Simulation summary

We ran r2SCAN+rVV10 on the band of the skeletal bend at C bonded to three C and Hf (mixed with the skeletal bend at CH bonded to two C and Hf; 2 modes per cell) at the reacting site after the step O-H* + Hf(MeCp)2Me(OMe) → O-Hf(MeCp)2Me* + MeOH on α-cristobalite SiO2(101) slab bearing 4.9 single silanols (≡Si-OH) per square nanometer of surface (simulation cell of 1.6 nm²) (remark: the product may have lower forms) and found that its participation of the named motion in the band is 55 %. We ran r2SCAN+rVV10 on the band of the wag of GeH2 bonded to Ge (mixed with the rock of GeH2 bonded to Ge; the lower in wavenumber of 2 such; one mode per cell) at the reacting site after the step Ge2H6(g) → Ge2H5* + H* (at the two atoms of one dimer (bare Ge and bare Ge)) on silicon (001) (clean, 2x1 reconstruction) (simulation cell of 2.4 nm²) (remark: the product may have lower forms) and found that its participation of the named motion in the band is 45 %. When the band of the in-plane vibration of H bonded to three Mo (mixed with the up-and-down vibration of H bonded to three Mo; the 3rd highest in wavenumber of 3 such; one mode per cell) at the reacting site after the step SiH2* → SiH* + H* (earlier: SiH4 dissociates at its bond to H, then the fragment gives H to the face) on Mo(110) with no preadsorbed species (simulation cell of 1.1 nm²) is calculated with r2SCAN+rVV10 (remark: the product may have lower forms), the participation of the named motion in the band is 67 %. When the band of the bend of OH bonded to three La (mixed with the antisymmetric La-O stretch of OH bonded to three La; the 6th highest in wavenumber of 6 such; 6 modes per cell) on La2O3(0001) (hexagonal, hydroxylated, 10.0 OH/nm²) (simulation cell of 1.2 nm²) is calculated with r2SCAN+rVV10 (remark: one of several forms of this termination), the participation of the named motion in the band is 62 %. When the band of the umbrella of CH3 bonded to N (mixed with the antisymmetric deformation of CH3 bonded to N; antisymmetric deformation of CH3 bonded to Si; 2 modes per cell) at the reacting site after the step SiMe3(NMe2) → SiMe3* + NMe2* on bare monoclinic ZrO2(-111) (1.3 nm² cell) is calculated with r2SCAN+rVV10 (remark: the product may have lower forms), the participation of the named motion in the band is 57 %. When the band of the rock of CH3 bonded to Si (the higher in wavenumber of 2 such; 2 modes per cell) at the reacting site after the step N-H* + SiMe3(NMe2) → N-SiMe2(NMe2)* + CH4 on (0001) surface of β-Si3N4 bearing 6.0 NH2 and 6.0 NH per square nanometer (simulation cell of 1.5 nm²) is calculated with r2SCAN+rVV10 (remark: the product may have lower forms), the participation of the named motion in the band is 56 %. We ran r2SCAN+rVV10 on the band of the antisymmetric deformation of CH3 bonded to Si (mixed with the antisymmetric deformation of CH3 bonded to N; umbrella of CH3 bonded to N; 5 modes per cell) at the reacting site after the step SiMe3* → SiMe2* + Me* (earlier: SiMe3(NMe2) dissociates at its bond to NMe2) on Ir(111) with no preadsorbed species (simulation cell of 1.0 nm²) (remark: the product may have lower forms) and found that its participation of the named motion in the band is 62 %. We ran r2SCAN+rVV10 on the band of the antisymmetric Hf-O stretch of O bonded to three Hf and Mo (mixed with the Hf-O stretch of OH bonded to two Hf; the higher in wavenumber of 2 such; one mode per cell) at the reacting site after the step O-H* + MoF6 → O-MoF5* + HF on hydroxylated (-111)-oriented monoclinic HfO2 surface with 2.3 × 10¹⁴ terminal and 2.3 × 10¹⁴ bridging OH per cm² (simulation cell of 1.3 nm²) (remark: other bonds also changed, which the equation doesn't show; the product may have lower forms; less sure, as it couples to atoms that were held) and found that its participation of the named motion in the band is 49 %.